First-principles data

1. BaPbSO6 [F-43m], (110) surface, 8.8 Å film: GGA-PBE (remark: doubtful: the cell's symmetry or starting geometry may have kept it from a lower structure) average nearest-neighbor distance 1.856 angstrom, geometric slab thickness excluding atomic radii 7.938 angstrom, minimum atomic pair distance r_min 1.597 angstrom
2. TiNbVTaO8 [Pm]: GGA-PBEsol magnetic moment per atom 0.19 Bohr magnetons per atom
3. (100)-oriented EuMnCoAs₂ surface [I-4m2, no. 119], 5.9 Å thick layer: GGA-PBEsol (remark: doubtful) electronic density of states near the Fermi level (within about 0.2 eV) 1.241 states/eV per atom, DOS spin polarization near EF 22.64 %
4. ordered MgS₀.₂₅Se₀.₂₅Te₀.₅ [Pm, no. 6]: RPBE (remark: doubtful: it includes the strain energy of another functional's geometry) E_f -1.07 eV atom⁻¹
5. In4GaAs2Sb3 [Cm]: HSE calculated minimum direct band gap 0.169 eV
6. α-Fe: LDA electronic density of states near the Fermi level (within about 0.2 eV) 1.034 states/eV per atom, average band velocity magnitude at EF 3.892 10⁵ m/s, DOS spin polarization near EF 43.39 %, largest on-site spin moment 2.132 Bohr magnetons; vs experiment: ordered moment = 2.175 μB (α, for Fe, 300 K, spin moment)
7. Mo2CuAl5 [P4/mmm], neutral Cu-on-Mo antisite (next to 12 Al), 32-atom cell: PW91 electronic density of states near the Fermi level (within about 0.4 eV) 0.227 states/eV per atom
8. (101)-oriented W₂B surface [I4/mcm, no. 140], 7.2 Å thick layer: LDA (remark: doubtful: it includes the strain energy of another functional's geometry) surface formation energy 3.94 J/m^2
9. TiSe₂, Sc_Ti defect in a sheet, doped with 14.3% scandium: r²SCAN thickness between the outermost atoms 3.116 angstrom, average distance from the impurity site to the 6 nearest atoms 2.671 angstrom, relative change in area per atom 1.202 %
10. (11-20)-oriented CrFeSeTe surface [P3m1, no. 156], 5.8 Å thick layer: MACE-MPA-0 (machine-learned potential) surface formation energy -0.04 J/m^2
11. PdNiGeSi [Pmm2, no. 25]: GGA-PBEsol mean atomic volume 13.4 Å^3/atom
12. BiSbSTe₂ [R3m, no. 160]: PBE+D3(BJ) mean atomic volume 29.3 Å^3/atom